Calculated properties

crystal  system  theory  remark  result
splitting of surface-bound Al(CH₃) into one aluminum adatom and adsorbed CH₃ on the (111) face of rhodium  -  harmonic transition-state theory on optB88-vdW//rev-vdW-DF2  the same calculation in rev-vdW-DF2 missed its lab check on barriers  log10(k1/s⁻¹), forward step, T = 200 °C 1.1; log10(k1/s⁻¹), forward step, T = 300 °C 3.0; log10(k1/s⁻¹), forward step, T = 400 °C 4.3; base-10 logarithm of the per-site reverse rate constant in s⁻¹ at 300 °C and unit coverages 9.9
the reaction cyclo[C(CHCH3)CHCHCHCHCH]* + O* → cyclo[C(CHCH2)CHCHCHCHCH]* + OH* on Ru(0001)  -  harmonic transition-state theory on RPBE//rev-vdW-DF2  -  base-10 logarithm of the per-site forward rate constant in s⁻¹ at 200 °C and unit coverages -4.7; base-10 logarithm of the per-site forward rate constant in s⁻¹ at 300 °C and unit coverages -1.7; base-10 logarithm of the per-site forward rate constant in s⁻¹ at 400 °C and unit coverages 0.4; base-10 logarithm of the per-site reverse rate constant in s⁻¹ at 300 °C and unit coverages 2.7
the reaction MoF6* → MoF5* + F* on Mo(110) precovered with 10.7 Si per nm²  1.12 nm² cell  harmonic transition-state theory on optB88-vdW//rev-vdW-DF2  the same calculation in rev-vdW-DF2 missed its lab check on clean surfaces' barriers; the surface itself rearranges; only an estimate, as no saddle converged; may be too fast, as any rise to the separated fragments isn't counted; further bonds break past the saddle  log10(k1/s⁻¹), forward step, T = 200 °C 11.6; log10(k1/s⁻¹), forward step, T = 300 °C 11.8; log10(k1/s⁻¹), forward step, T = 400 °C 12.0; log10 γ at 300 °C, γ = reaction probability per gas-surface collision 0.0
the reaction CH2C(O)O* + O* → CHC(O)O* + OH* on Ir(211)  -  harmonic transition-state theory on rev-vdW-DF2  this method missed its lab check on barriers  base-10 logarithm of the per-site forward rate constant in s⁻¹ at 200 °C and unit coverages -4.0; base-10 logarithm of the per-site forward rate constant in s⁻¹ at 300 °C and unit coverages -1.0; base-10 logarithm of the per-site forward rate constant in s⁻¹ at 400 °C and unit coverages 1.1; base-10 logarithm of the per-site reverse rate constant in s⁻¹ at 300 °C and unit coverages -0.1